Q: What does r2SCAN+rVV10 give for the band of the rock of CH3 bonded to N (mixed with the bend of NH bonded to C and Hf; the lower in wavenumber of 2 such; one mode per cell) at the reacting site after the step O-HfCl3* + MeNH2 → O-HfCl2(NHMe)* + HCl (earlier: HfCl4 binds at O-H and loses Cl as HCl) on (101) surface of α-cristobalite SiO<sub>2</sub> with 4.9 Q³ silanols/nm² (slab model with a cell area of 1.6 nm²) (remark: not checked against measurements; the product may have lower forms)?
A: The infrared intensity (per cell, field normal to the surface) is 39 km/mol.

Q: What does ωB97M-V/SMD//B3LYP-D4 give for the intermediate that forms as the HF<sub>2</sub>⁻ ion splits the Ga–N bond of an aqueous Ga(NH<sub>2</sub>)<sub>2</sub>(NH<sub>3</sub>)-NHGa(NH<sub>2</sub>)<sub>2</sub>(NH<sub>3</sub>) cluster used to model GaN (3 further explicit waters, etchant at 1 mol/L, a path on which the metal first binds the new group; at this point: with the bond whole and a new group other than water on the metal)?
A: The Ga-N Wiberg bond order (bond to the leaving group) is 0.46, the intrinsic atomic orbital charge on the central Ga is 1.20 e and the intrinsic atomic orbital charge on the leaving N is -0.92 e.

Task: estimate the rev-vdW-DF2//r2SCAN+rVV10 result for the reaction Co(NMe2)2* → Co(NMe2)2(g) at the added Co atom (originally bonded to 4 Cl) on CoCl<sub>2</sub>(10-14) plus one CoCl<sub>2</sub> unit (in-plane supercell area: 1.49 nm2) (remark: not checked against measurements; its electronic state is in doubt).
Answer: desorption energy of the etch product 2.68 eV

Task: estimate the HSE06 on r2SCAN+rVV10 geometries result for a vacuum-separated Hf<sub>0.5</sub>Zr<sub>0.5</sub>O<sub>2</sub> (100) slab containing 4 cation planes and constructed from the non-centrosymmetric orthorhombic structure (space group Pca2_1) ([001] polar axis, Hf and Zr on alternating atomic planes, H<sub>2</sub>O adsorbed on both surfaces at 2 per 26 Å² each) (remark: the same calculation in r2SCAN+rVV10 missed its lab check).
Answer: surface energy (mean of both faces, relative to the crystal and free H2O at 0 K) 0.00 J/m2

Q: What does transition-state theory on r2SCAN+rVV10 with PBEsol's prefactor give for a single adatom of Mg at a step of type A (square microfacet) on Ti(0001) (remark: this method missed its lab check on barriers)?
A: The rate per path of hopping on the terrace (25 °C) is 1.2e+08 s⁻¹, the rate per path of hopping on the terrace (100 °C) is 9.4e+08 s⁻¹, the rate per path of hopping on the terrace (250 °C) is 9.8e+09 s⁻¹ and the rate per path of hopping on the terrace (400 °C) is 3.6e+10 s⁻¹.

Q: What does r2SCAN+rVV10 give for 2H-WSe2 (P63/mmc) with Re on 3.12% of the W sites (5.0×10²⁰ cm⁻³) (bulk layered crystal, periodic array of neutral dopants, at the undoped r2SCAN+rVV10 lattice, a competing form, site symmetry -6m2) (remark: not checked against measurements)?
A: The energy relative to the preferred form with site symmetry mm2 is 0.06 eV, the mean nearest-neighbor distance of Re is 2.515 Å and the displacement of Re from the lattice site is 0.00 Å.

Task: estimate the result of a mean-field microkinetic model on r2SCAN+rVV10//rev-vdW-DF2 (worse than guessing on published processes) for thermal ALD of Ru on Ru(0001) from Ru(hfac)2(CO)2, then O2, then H2 (doses: 10 Pa for 2 s then 100 Pa for 10 s then 100 Pa for 10 s, with 5 s purges, hfac: hexafluoroacetylacetonate) (remark: this model missed its lab check; the model has no sink for the precursor's carbon, so any that stays limits growth; self-limited growth).
Answer: net Ru growth per cycle (200 °C) 1.5 atoms/nm², net Ru growth per cycle (300 °C) 1.3 atoms/nm² and net Ru growth per cycle (400 °C) 1.1 atoms/nm²

Q: What does r2SCAN+rVV10 give for the reaction La-O + HBr → La-Br + H-O of one molecule with one La-O bond in amorphous La2Si2O7 (at one 2.64 Å bond picked as typical, with the attacked La bonded to 8 O, and the leaving O to 1 Si and 3 La at angles of 94°, 98° and 113° to the bond, before the molecule comes) (remark: a learned potential made the glass)?
A: The Bader charge of the attacked La is 2.22 e and the Bader charge of the leaving O is -1.56 e.